[r2SCAN+DMFT at 600 K with a fixed double counting] cubic FeNi7 (space group Fm-3m) (remark: sensitive to the assumed scattering): S²σ (paramagnetic, DMFT, T = 600 K) = 10.3 μW/(cm K²)
[r2SCAN+DMFT at 600 K with a fixed double counting] tetragonal Fe4Ni15Ge (space group P4/mmm) (remark: sensitive to the assumed scattering): S²σ (paramagnetic, DMFT, T = 600 K) = 5.6 μW/(cm K²)
[r2SCAN+DMFT at 600 K with a fixed double counting] ferrite (Fe): S²σ (paramagnetic, DMFT, T = 600 K) = 0.0 μW/(cm K²)
[r2SCAN+DMFT at 600 K with a fixed double counting] cubic CoRu3 (space group Pm-3m) (remark: with mostly assumed scattering): S²σ (paramagnetic, DMFT, T = 600 K) = 0.1 μW/(cm K²), paramagnetic-state electron thermal conductivity at 600 K from dynamical mean-field theory = 138.0 W/(m·K)